Q: What does harmonic transition-state theory on r2SCAN+rVV10//rev-vdW-DF2 give for the reaction SiH4* + F* → SiH3* + HF* on Si-terminated Mo3Si(110) precovered with 17.7 F per nm² (lateral cell area: 1.35 nm²) (remark: the same calculation in rev-vdW-DF2 missed its lab check on clean surfaces' barriers; the surface itself rearranges; the layer rearranges into a higher form than its reference, and a lower one may exist; only an estimate, as no saddle converged)?
A: The log10 of the backward rate constant in s⁻¹ (300 °C, per site at unit coverages) is 3.4.

Q: What does harmonic transition-state theory on RPBE//rev-vdW-DF2 give for the reaction Si2H6* → 2 SiH3* on Ni/Si-terminated NiSi(111) precovered with 6.9 Cl per nm² (lateral cell area: 1.16 nm²) (remark: the surface itself rearranges; the layer rearranges into a higher form than its reference, and a lower one may exist; only an estimate, as no saddle converged)?
A: The log10 of the backward rate constant in s⁻¹ (300 °C, per site at unit coverages) is -2.4 and the log10 of the reaction probability per collision from the gas (300 °C, if the layer doesn't block it) is -24.6.

Task: estimate the harmonic transition-state theory on rev-vdW-DF2 result for the reaction Rh(EtCp)(chd)* + O* → Rh(cyclo[CH2CHCHCHCHCH])(EtCp)* + OH* on Rh(111) (chd: 1,3-cyclohexadiene) (remark: this method missed its lab check on barriers; an adsorbate's ring lies on the surface, and has nearly left its metal).
Answer: log10 of the backward rate constant in s⁻¹ (300 °C, per site at unit coverages) -13.3

Task: estimate the harmonic transition-state theory on r2SCAN+rVV10//rev-vdW-DF2 result for the reaction Co(EtCp)* → Co(cyclo[C(CHCH3)CHCHCHCH])* + H* on Co/Si-terminated CoSi2(110) (remark: the same calculation in rev-vdW-DF2 missed its lab check on barriers; the surface itself rearranges).
Answer: log10 of the backward rate constant in s⁻¹ (300 °C, per site at unit coverages) 6.8